First-principles data

When an ordered monolayer of the amine C8H19N (R-NH2 → RNH2*, R = octyl) on clean Cu2O(111) surface is calculated with r2SCAN+rVV10 on rev-vdW-DF2 geometries (remark: not checked against measurements; a non-stoichiometric surface may be more stable; a small difference, which magnifies errors; at one density or more, not every molecule is bonded to the surface; at one density or more, includes a rearrangement of the surface), the reaction energy per added molecule (on going from 3.23 to 4.84 per nm², negative if favourable) is -1.2 eV.

When an O atom (bonded to 1 Ga and 2 Zn; 2.64 Å from the defect) at an O vacancy (charge +2; the missing O was bonded to 1 In, 1 Ga and 2 Zn; nearest metals Ga at 2.4 Å, In at 2.5 Å, Zn at 2.5 Å, Zn at 2.8 Å and Ga at 3.2 Å) in low-density amorphous InGaZnO4 (5.53 g/cm³) is calculated with HSE06 on r2SCAN geometries (remark: such values missed their lab check; a learned potential made the glass), the quadrupole coupling C_Q of ¹⁷O is 5.41 MHz.

When a cubic-derived (Fm-3m) HfO2 (111) film with 5 layers of metal ions and vacuum on both sides (H2O coverage of 4 per 44 Å² on each side) is calculated with r2SCAN on r2SCAN+rVV10 geometries (remark: not checked against measurements; the film left that phase as it relaxed, and what it became depends on the search; some molecules are loosely bound and turn easily; sensitive to the arrangement of H), the magnitude of the difference between its faces' vacuum levels is 0.06 eV.

We ran PBE0-D3(BJ)/SMD//B3LYP-D4 on aqueous germanium–germanium bond oxidation in the GeF3–GeH3 cluster model of Ge with HO2⁻ as the oxidant (microsolvated by 3 additional H2O, c(etchant) = 1 mol/L, oxidation in multiple steps) (remark: this method missed its lab check) and found that its Gibbs energy of the reactant complex relative to the separated reactants (25 °C) is 33.4 kJ/mol, its Gibbs energy of the first intermediate relative to the separated reactants (adduct, 25 °C) is -41.9 kJ/mol, its Gibbs energy of the second intermediate relative to the separated reactants (adduct, 25 °C) is -16.8 kJ/mol, its Gibbs energy of the third transition state relative to the separated reactants (Ge-O breaks and 2 H transfers, 25 °C) is 5.5 kJ/mol, its Gibbs energy of the third intermediate relative to the separated reactants (adduct, 25 °C) is -53.9 kJ/mol and its Gibbs energy of the fourth intermediate relative to the separated reactants (adduct, 25 °C) is 10.2 kJ/mol.

We ran B2GP-PLYP-D3(BJ)//ωB97X-D3(BJ) on the gas-phase dissociative ionization e⁻ + AlCl3 → AlCl2⁺ + Cl + 2 e⁻ (remark: not checked against measurements) and found that its thermochemical threshold energy at 0 K is 12.69 eV.

We ran r2SCAN-D4/SMD//B3LYP-D4 on the SiHF2-H + H2O2 reaction (Si–H oxidation, aqueous) (microsolvated by 3 additional H2O, c(etchant) = 1 mol/L, oxidation in multiple steps) (remark: this method missed its lab check) and found that its Gibbs energy of the reactant complex relative to the separated reactants (25 °C) is 20.7 kJ/mol, its Gibbs energy of the first transition state relative to the separated reactants (Si-O forms and H transfer, 25 °C) is 23.5 kJ/mol, its Gibbs energy of the intermediate relative to the separated reactants (adduct, 25 °C) is 18.7 kJ/mol, its Gibbs energy of the second transition state relative to the separated reactants (Si-O forms, H-O forms, Si-H breaks, O-O breaks and H transfer, 25 °C) is 35.6 kJ/mol and its Gibbs energy of the product complex relative to the separated reactants (25 °C) is -442.5 kJ/mol.

When the gas-phase ion-pair formation e⁻ + WF6 → WF5⁺ + F⁻ + e⁻ is calculated with CCSD(T)//ωB97X-D3(BJ) (remark: not checked against measurements; some of this molecule's thresholds have a large triples correction), the thermochemical threshold energy at 0 K is 10.78 eV.

We ran rev-vdW-DF2 on B in place of one N atom 4.3 Å below the TiN(100) surface and found that its height of B above the clean surface's top atoms is -4.26 Å, its displacement of B from the lattice site is 0.03 Å, its distance from B to the nearest Ti is 2.12 Å, its Bader charge of B is -1.54 e and its largest displacement of a host atom is 0.07 Å.

We ran HISS on one Si atom replacing C in the vicinity of the SiO2/4H-SiC(11-20) interface (at a depth of 6.8 Å in the 4H-SiC from interface 2, site bound to 4 Si) (remark: one site in one model; shallow levels aren't counted) and found that its stable charge with the Fermi level at the VBM of 4H-SiC is 1 e and its stable charge with the Fermi level at the CBM of 4H-SiC is 0.00 e.

When the gas-phase dissociation RuCp(allyl)(CO)⁺ → RuCp(allyl)⁺ + CO is calculated with ωB97M-V//ωB97X-D3(BJ) (remark: not checked against measurements), the dissociation energy at 0 K is 1.48 eV.

We ran r2SCAN with semicore states on a Zn atom (bonded to 5 O at 1.93 to 2.21 Å) in amorphous indium gallium zinc oxide with an atomic ratio of In:Ga:Zn = 3:2:1 (quenched, defect-free, sample ID 1) (remark: such values missed their lab check; a learned potential made the glass) and found that its quadrupole coupling C_Q of ⁶⁷Zn is -16.2 MHz.

We ran GGA-PBEsol on the band of the antisymmetric C-H stretch of CH2 bonded to C and Si (mixed with the antisymmetric C-H stretch of CH2 bonded to two C; one mode per cell) at the reacting site after the step O-H* + Si(nPr)(OMe)3 → O-Si(nPr)(OMe)2* + MeOH on (101)-oriented alpha-cristobalite SiO2 with 4.9 Q3 Si-OH surface sites per nm² (1.6 nm² supercell) (remark: the product may have lower forms) and found that its mean length of the stretching bonds is 1.108 Å.